DFT results

When neutral V<sub>Y</sub> (next to 8 Al, 2 Y and 4 Zn) in orthorhombic Y<sub>2</sub>ZnAl<sub>3</sub> [Fmmm, orthorhombic] (36-atom supercell) is calculated with DFT-r2SCAN, the mean outward NN displacement Δr around the defect is -0.058 Å and the maximum change in position of a host atom is 0.281 Å. When neutral V<sub>Hf</sub> (11-fold site) in hexagonal Hf<sub>6</sub>GaBi<sub>2</sub> [P-62m, hexagonal] (27-atom supercell) is calculated with DFT-r2SCAN, the mean outward NN displacement Δr around the defect is -0.039 Å and the maximum change in position of a host atom is 0.123 Å. We ran DFT-r2SCAN on a neutral Ni vacancy (site 3 of 3) in MoNi7 [P-6m2] (24-atom cell) and found that its mean outward NN displacement Δr around the defect is -0.030 Å and its maximum change in position of a host atom is 0.076 Å. We ran DFT-r2SCAN on neutral V<sub>H</sub> (10-fold site) in rhombohedral La<sub>2</sub>PoH<sub>4</sub> [R-3m, rhombohedral] (49-atom supercell) and found that its mean outward NN displacement Δr around the defect is -0.009 Å and its maximum change in position of a host atom is 0.077 Å.